Calculations on KNb3O6F3 [C2] with DFT (PBEsol) yield a density of 4.16 g cm⁻³, an energy relative to the most stable decomposition products of 17 meV atom⁻¹ and a density of states at the Fermi energy of 0.23 per eV per atom.
With r2SCAN+rVV10, we obtain for Al₁₁Cu₄Mn₁₃Te₃₂ [P4̄] a density of 4.93 g cm⁻³, an energy relative to the most stable decomposition products of 33 meV atom⁻¹ and a density of states at the Fermi energy of 0.24 per eV per atom.
Experiment gives AlH3 (R-3c) a density of 1.477 g/cm³ (α) and a cohesive energy of 2.67 eV per atom. With DFT (r2SCAN), we obtain for AlH3 [R-3c] a density of 1.49 g cm⁻³, an energy relative to the most stable decomposition products of -68 meV atom⁻¹ and an energy of cohesion of 2.72 eV per atom.
Calculations on CuLiMgSn [F4̄3m] with hybrid DFT (HSE06) yield a density of 5.30 g cm⁻³.